D022 Ni3V (space group I4/mmm), strained +2.25% in shear between [100] and [001] by PET-OMat-S (machine-learned potential) -> E(ε) − E(0) 2.306 meV/atom, shear stress 2.954 GPa
TaLi7O6 (space group R3), under biaxial strain of -0.75% in the (11-20) plane by GGA-PBEsol -> E(ε) − E(0) 0.605 meV/atom, average of the two in-plane principal stresses (tension taken as positive) -1.415 GPa
PtRu2Nb (space group P4/mmm), strained +2.25% in shear between [100] and [001] by PET-OMat-S (machine-learned potential) -> E(ε) − E(0) 4.705 meV/atom, shear stress 4.417 GPa
CdCu2GeSe3Te (space group Cm), +0.5% uniaxial deformation along [010] by MACE-MPA-0 (machine-learned potential) -> E(ε) − E(0) 0.099 meV/atom, tension-positive uniaxial stress 0.249 GPa
tetragonal scheelite BiVO4 (space group I41/a), -2% biaxial strain in the (001) plane by r²SCAN -> E(ε) − E(0) 7.674 meV/atom, average of the two in-plane principal stresses (tension taken as positive) -4.942 GPa
B2PAs (space group I-42d), -4.5% uniaxial deformation along [110], cell otherwise fixed by PBEsol+D3 -> E(ε) − E(0) 32.65 meV/atom, tension-positive uniaxial stress -19.10 GPa
GaYCO (space group R-3m), -4.5% uniaxial deformation along [1-100] by CHGNet 0.3.0 (machine-learned potential) -> E(ε) − E(0) 12.63 meV/atom, tension-positive uniaxial stress -6.259 GPa
CrTi2 (space group Cmcm), under biaxial strain of -1% in the (001) plane by SevenNet-l3i5 (machine-learned potential) -> E(ε) − E(0) 1.647 meV/atom, average of the two in-plane principal stresses (tension taken as positive) -1.858 GPa
Ca4La4IrRu (space group I4/mmm), +1% biaxial strain in the (001) plane, other dimensions held by PET-OMat-S (machine-learned potential) -> E(ε) − E(0) 2.261 meV/atom, average of the two in-plane principal stresses (tension taken as positive) 0.975 GPa
palmierite-type Nb2Ba3O8, (10-10) plane strained biaxially by -3%, remaining dimensions unchanged by SevenNet-0 (machine-learned potential) -> E(ε) − E(0) 19.88 meV/atom, average of the two in-plane principal stresses (tension taken as positive) -6.330 GPa
CN (space group Pnnm), under biaxial strain of +2.4% in the (010) plane by r²SCAN -> E(ε) − E(0) 21.44 meV/atom, average of the two in-plane principal stresses (tension taken as positive) 22.27 GPa
SnAg5 (space group C2), under biaxial strain of -3% in the (100) plane by r²SCAN (remark: doubtful) -> E(ε) − E(0) 11.72 meV/atom
ordered Mg0.5Cd0.25Zn0.25O (space group R3m), +3% uniaxial deformation along [0001] by MACE-MPA-0 (machine-learned potential) -> E(ε) − E(0) 6.993 meV/atom, tension-positive uniaxial stress 7.067 GPa
AlPS4 (space group I-4), +1.5% biaxial strain in the (001) plane, other dimensions held by GGA-PBEsol -> E(ε) − E(0) 0.738 meV/atom, average of the two in-plane principal stresses (tension taken as positive) 0.656 GPa
Hg3Cd3Se2Te4 (space group Cm), -1.2% uniaxial deformation along [010] by r²SCAN -> E(ε) − E(0) 0.603 meV/atom, tension-positive uniaxial stress -0.486 GPa
ZnAlAsS (space group R3m), -3.6% biaxial strain in the (0001) plane by PBEsol+D3(BJ) -> E(ε) − E(0) 28.69 meV/atom, average of the two in-plane principal stresses (tension taken as positive) -6.343 GPa
lithium hydrogen selenide (space group Cc), -0.8% uniaxial deformation along [001] by optB88-vdW -> E(ε) − E(0) 0.098 meV/atom, tension-positive uniaxial stress -0.202 GPa
ordered InP0.25As0.25Sb0.5 (space group Pmm2), under biaxial strain of -0.5% in the (001) plane by GGA-PBEsol -> E(ε) − E(0) 0.325 meV/atom, average of the two in-plane principal stresses (tension taken as positive) -0.343 GPa
Zn5S2SeTe2 (space group Cm), -1% biaxial strain in the (001) plane by r²SCAN -> E(ε) − E(0) 1.473 meV/atom, average of the two in-plane principal stresses (tension taken as positive) -1.014 GPa
ordered Zn0.5Hg0.5Se0.25Te0.75 (space group P3m1), under biaxial strain of -1.6% in the (10-10) plane by r²SCAN -> E(ε) − E(0) 3.634 meV/atom, average of the two in-plane principal stresses (tension taken as positive) -1.231 GPa
RbK2LaBr6 (space group R3), +1% biaxial strain in the (0001) plane by r²SCAN -> E(ε) − E(0) 0.482 meV/atom, average of the two in-plane principal stresses (tension taken as positive) 0.187 GPa
cubic cadmium telluride, under biaxial strain of -2% in the (110) plane by DFT-LDA -> E(ε) − E(0) 5.913 meV/atom, average of the two in-plane principal stresses (tension taken as positive) -1.406 GPa
rock-salt lead telluride, +3.6% uniaxial deformation along [111], cell otherwise fixed by SevenNet-0 (machine-learned potential) -> E(ε) − E(0) 7.591 meV/atom, tension-positive uniaxial stress 1.879 GPa
ordered Al0.5In0.5GaNAs (space group Pm), (001) plane strained biaxially by +4.5%, remaining dimensions unchanged by r²SCAN -> E(ε) − E(0) 51.95 meV/atom, average of the two in-plane principal stresses (tension taken as positive) 9.693 GPa